Na$_4$GaAlTa$_2$O$_{10}$ (space group Pmc2$_1$)
functional: DFT-r2SCAN
V/N: 12.1 A^3/atom

GeAs$_2$Te$_4$ (space group Cm)
functional: r2SCAN+rVV10
V/N: 27.6 A^3/atom

K3Li2AlGe2S8 (space group P1)
functional: DFT-r2SCAN
V/N: 26.5 A^3/atom

V$_3$BN (space group P$\bar{3}$m1)
functional: DFT-r2SCAN
V/N: 10.1 A^3/atom

stannite Cu2ZnGeS4 (space group I-42m)
functional: DFT-HSE06
V/N: 18.9 A^3/atom

BaAg$_2$SnTe$_4$ (space group I222)
functional: r2SCAN+rVV10
V/N: 33.5 A^3/atom

Gd$_3$LuGe$_4$O$_{14}$ (space group R$\bar{3}$m)
functional: DFT-r2SCAN
V/N: 11.2 A^3/atom

Ge$_2$SiN$_4$ (space group P2$_1$/m)
functional: DFT-r2SCAN
V/N: 11.7 A^3/atom

Zr$_3$NbO$_3$NS$_4$ (space group P2$_1$)
functional: DFT-r2SCAN
V/N: 15.3 A^3/atom

half-Heusler YPdBi (space group F-43m)
functional: DFT-r2SCAN
V/N: 24.9 A^3/atom

Co$_2$Ge$_3$Te$_3$ (space group R$\bar{3}$)
functional: r2SCAN+rVV10
V/N: 20.5 A^3/atom

PrW2Si2C (space group P4/mmm)
functional: DFT-r2SCAN
V/N: 16.2 A^3/atom

CuFe2InSe4 (space group I-42m)
functional: DFT-r2SCAN
V/N: 23.5 A^3/atom

Li$_2$MgTaNb$_3$O$_8$ (space group R$\bar{3}$m)
functional: DFT-HSE06
V/N: 10.6 A^3/atom

Zr$_2$Fe$_3$Al (space group R$\bar{3}$m)
functional: revTPSS
V/N: 14.5 A^3/atom

Cu(IO3)2 (space group P21)
functional: r2SCAN+U
V/N: 14.7 A^3/atom